DFT results

We ran PET-OMat-S (machine-learned potential) on Ga₄Al₂PSb₅ (R3) and found that its formation energy is -0.16 eV/atom.
When Mg₂Cd₃Hg₃Se₂Te₆ (P1) is calculated with PBEsol+D3(BJ) (remark: doubtful: it includes the strain energy of another functional's geometry), the formation energy is -0.26 eV/atom.
We ran PET-OMat-S (machine-learned potential) on FePtCu (Imm2) and found that its formation energy is -0.14 eV/atom.
We ran HSE06 on LaAg4In8 (C2/m) and found that its formation energy is -0.21 eV/atom.